crystal & space group & system & functional & remark & result \\
\hline
Si & #206 & uniaxial [001] strain of +3% & r²SCAN & - & strain energy 9.375 meV per atom; uniaxial stress (+ tensile, − compressive) 5.442 GPa \\
Al5InAs6 & P-31m & -3% uniaxial strain along [1-100], other dimensions held & PET-OMat-S (machine-learned potential) & - & strain energy 6.250 meV per atom; uniaxial stress (+ tensile, − compressive) -3.507 GPa \\
Ba2SrCaS4 & P2/m & +1.5% uniaxial strain along [100] & PET-OMAD-S (machine-learned potential) & - & strain energy 1.177 meV per atom; uniaxial stress (+ tensile, − compressive) 0.886 GPa \\
InSnRbBr$_4$Cl$_2$ & #5 & -2.4% biaxial strain parallel to (001) & PET-OMat-S (machine-learned potential) & - & strain energy 3.543 meV per atom; average in-plane normal stress (+ tensile, − compressive) -0.592 GPa \\
Al$_3$Ga$_2$P$_4$As & #44 & +2.4% biaxial strain parallel to (010) & r2SCAN+D4 & - & strain energy 13.73 meV per atom; average in-plane normal stress (+ tensile, − compressive) 4.321 GPa \\
GaBP2 & P-4m2 & +1% uniaxial strain along [001] & WC & - & strain energy 0.911 meV per atom; uniaxial stress (+ tensile, − compressive) 1.880 GPa \\
chalcopyrite MgSiN$_2$ & - & under biaxial strain of +3% in the (001) plane, other dimensions fixed & DFT-LDA & - & strain energy 22.85 meV per atom; average in-plane normal stress (+ tensile, − compressive) 11.34 GPa \\
GeSe$_2$O$_6$ & #14 & +0.5% biaxial strain parallel to (100) & GGA-PBEsol & - & strain energy 0.148 meV per atom; average in-plane normal stress (+ tensile, − compressive) 0.342 GPa \\
2H-AlN & - & +3.38% shear deformation between [0001] and [11$\bar{2}$0] & GGA-PBEsol & - & strain energy 4.158 meV per atom; shear stress τ 3.766 GPa \\
ZnCdMg$_2$O$_4$ & #115 & uniaxial [001] strain of +1% & GGA-PBEsol & - & strain energy 0.065 meV per atom; uniaxial stress (+ tensile, − compressive) 0.459 GPa \\
AlZnAsSe & #160 & -1.5% biaxial strain parallel to (0001) & BEEF-vdW & - & strain energy 4.667 meV per atom; average in-plane normal stress (+ tensile, − compressive) -2.074 GPa \\
hcp Cd & - & uniaxial [11$\bar{2}$0] strain of -2.25% & r²SCAN & doubtful: the k-mesh, or the interpolation on it, may be too coarse & strain energy -1.172 meV per atom; uniaxial stress (+ tensile, − compressive) -0.994 GPa \\